Simulation summary

Q: What does r2SCAN give for LaCeZn$_{2}$As$_{2}$O$_{2}$ [P4mm]?
A: The La 5d PDOS per atom integrated over occupied states is 1.3, the La 5d-band center vs. E$_{F}$ (occupied states) is -5.03 eV, the La 4f PDOS per atom integrated over occupied states is 0.2, the La 4f-band center vs. E$_{F}$ (occupied states) is -4.07 eV, the Ce 5d PDOS per atom integrated over occupied states is 1.3 and the Ce 5d-band center vs. E$_{F}$ (occupied states) is -5.08 eV.

Q: What does r2SCAN+rVV10 give for BaYAuTe$_{3}$ [Cmcm]?
A: The Ba 5p PDOS per atom integrated over occupied states is 6.0, the centroid of the occupied Ba 5p PDOS (E$_{VBM}$ = 0) is -13.83 eV, the Y 4d PDOS per atom integrated over occupied states is 1.9, the Au 5d PDOS per atom integrated over occupied states is 9.8, the centroid of the occupied Au 5d PDOS (E$_{VBM}$ = 0) is -4.31 eV and the Te 5s PDOS per atom integrated over occupied states is 1.8.

Q: What does r2SCAN give for LaSc$_{3}$Pt$_{2}$ [Pmc2$_{1}$]?
A: The La 5d PDOS per atom integrated over occupied states is 2.5, the La 5d-band center vs. E$_{F}$ (occupied states) is -2.05 eV, the La 4f PDOS per atom integrated over occupied states is 0.2, the La 4f-band center vs. E$_{F}$ (occupied states) is -2.07 eV, the Sc 3d PDOS per atom integrated over occupied states is 1.8 and the Sc 3d-band center vs. E$_{F}$ (occupied states) is -1.89 eV.

Task: estimate the r2SCAN result for Ti$_{2}$VZn$_{2}$ [C2/m].
Answer: Ti 3d PDOS per atom integrated over occupied states 3.1, Ti 3d-band center vs. E$_{F}$ (occupied states) -1.33 eV, V 3d PDOS per atom integrated over occupied states 4.0, V 3d-band center vs. E$_{F}$ (occupied states) -1.43 eV, Zn 3d PDOS per atom integrated over occupied states 9.9 and Zn 3d-band center vs. E$_{F}$ (occupied states) -7.30 eV

Task: estimate the r2SCAN+rVV10 result for Na$_{3}$InBr$_{6}$ [P$\bar{3}$1c].
Answer: In 5s PDOS per atom integrated over occupied states 0.9, centroid of the occupied In 5s PDOS (E$_{VBM}$ = 0) -5.08 eV, In 5p PDOS per atom integrated over occupied states 1.5, Br 4p PDOS per atom integrated over occupied states 5.5 and centroid of the occupied Br 4p PDOS (E$_{VBM}$ = 0) -0.90 eV

Task: estimate the r2SCAN+U result for AgCoO$_{2}$ (silver cobaltite) [P6$_{3}$/mmc].
Answer: Ag 4d PDOS per atom integrated over occupied states 9.7, centroid of the occupied Ag 4d PDOS (E$_{VBM}$ = 0) -3.46 eV, Co 3d PDOS per atom integrated over occupied states 7.2, centroid of the occupied Co 3d PDOS (E$_{VBM}$ = 0) -2.20 eV, O 2p PDOS per atom integrated over occupied states 5.0 and centroid of the occupied O 2p PDOS (E$_{VBM}$ = 0) -3.89 eV

Task: estimate the r2SCAN result for Tm$_{5}$(BO$_{3}$)$_{2}$F$_{9}$ [C2/c].
Answer: Tm 5d PDOS per atom integrated over occupied states 1.0, centroid of the occupied Tm 5d PDOS (E$_{VBM}$ = 0) -3.53 eV, B 2p PDOS per atom integrated over occupied states 1.0, centroid of the occupied B 2p PDOS (E$_{VBM}$ = 0) -4.28 eV, O 2p PDOS per atom integrated over occupied states 4.9 and centroid of the occupied O 2p PDOS (E$_{VBM}$ = 0) -2.33 eV

Task: estimate the r2SCAN result for YInAl [P$\bar{6}$m2].
Answer: Al 3p PDOS per atom integrated over occupied states 2.2 and Al 3p-band center vs. E$_{F}$ (occupied states) -2.99 eV

Task: estimate the r2SCAN result for BaSr$_{2}$In$_{9}$ [R$\bar{3}$m].
Answer: Ba 5p PDOS per atom integrated over occupied states 6.0, Ba 5p-band center vs. E$_{F}$ (occupied states) -14.36 eV, In 5s PDOS per atom integrated over occupied states 1.2, In 5s-band center vs. E$_{F}$ (occupied states) -5.22 eV, In 5p PDOS per atom integrated over occupied states 2.2 and In 5p-band center vs. E$_{F}$ (occupied states) -2.91 eV

Q: What does r2SCAN give for La5Ga2Sn2 [Cmce]?
A: The La 5d PDOS per atom integrated over occupied states is 2.0, the La 5d-band center vs. E$_{F}$ (occupied states) is -1.40 eV, the La 4f PDOS per atom integrated over occupied states is 0.1, the La 4f-band center vs. E$_{F}$ (occupied states) is -0.76 eV, the Ga 4s PDOS per atom integrated over occupied states is 1.2 and the Ga 4s-band center vs. E$_{F}$ (occupied states) is -5.57 eV.

Q: What does r2SCAN give for isokite (CaMg(PO$_{4}$)F)?
A: The P 3p PDOS per atom integrated over occupied states is 1.0, the centroid of the occupied P 3p PDOS (E$_{VBM}$ = 0) is -4.59 eV, the O 2p PDOS per atom integrated over occupied states is 5.2, the centroid of the occupied O 2p PDOS (E$_{VBM}$ = 0) is -2.26 eV, the F 2p PDOS per atom integrated over occupied states is 5.8 and the centroid of the occupied F 2p PDOS (E$_{VBM}$ = 0) is -3.50 eV.

Task: estimate the r2SCAN+rVV10 result for K2PdWS4 [Fddd].
Answer: K 3p PDOS per atom integrated over occupied states 6.0, centroid of the occupied K 3p PDOS (E$_{VBM}$ = 0) -14.39 eV, Pd 4d PDOS per atom integrated over occupied states 9.1, centroid of the occupied Pd 4d PDOS (E$_{VBM}$ = 0) -2.63 eV, W 5d PDOS per atom integrated over occupied states 4.8 and S 3p PDOS per atom integrated over occupied states 4.6

Q: What does r2SCAN give for Sr$_{2}$CuO$_{2}$F [R$\bar{3}$m]?
A: The Cu 3d PDOS per atom integrated over occupied states is 9.5, the centroid of the occupied Cu 3d PDOS (E$_{VBM}$ = 0) is -1.15 eV, the O 2p PDOS per atom integrated over occupied states is 5.3, the centroid of the occupied O 2p PDOS (E$_{VBM}$ = 0) is -2.68 eV, the F 2p PDOS per atom integrated over occupied states is 5.8 and the centroid of the occupied F 2p PDOS (E$_{VBM}$ = 0) is -5.19 eV.

Task: estimate the r2SCAN+rVV10 result for C12H10Br2CdN4S4 [P21212].
Answer: Cd 4d PDOS per atom integrated over occupied states 10, centroid of the occupied Cd 4d PDOS (E$_{VBM}$ = 0) -7.24 eV, C 2p PDOS per atom integrated over occupied states 2.6, centroid of the occupied C 2p PDOS (E$_{VBM}$ = 0) -5.24 eV, N 2p PDOS per atom integrated over occupied states 3.5 and centroid of the occupied N 2p PDOS (E$_{VBM}$ = 0) -4.61 eV

Q: What does r2SCAN give for YCoGa5 [P4/mmm]?
A: The Y 4d PDOS per atom integrated over occupied states is 2.5, the Y 4d-band center vs. E$_{F}$ (occupied states) is -2.96 eV, the Co 3d PDOS per atom integrated over occupied states is 8.0, the Co 3d-band center vs. E$_{F}$ (occupied states) is -1.83 eV, the Ga 4s PDOS per atom integrated over occupied states is 1.1 and the Ga 4s-band center vs. E$_{F}$ (occupied states) is -6.61 eV.

Task: estimate the r2SCAN result for Mg$_{2}$Pt$_{5}$GaB$_{2}$ [P4/mbm].
Answer: Pt 5d PDOS per atom integrated over occupied states 9.0, Pt 5d-band center vs. E$_{F}$ (occupied states) -4.51 eV, Ga 4s PDOS per atom integrated over occupied states 1.2, Ga 4s-band center vs. E$_{F}$ (occupied states) -8.16 eV, Ga 4p PDOS per atom integrated over occupied states 2.6 and Ga 4p-band center vs. E$_{F}$ (occupied states) -4.55 eV